Simulation summary

At the WC level, monoclinic Au6Pd2Cr (010) (C2/m) (7.9 Å thick film) (remark: not the ground state) shows a magnetization M of 0.49 μB/atom.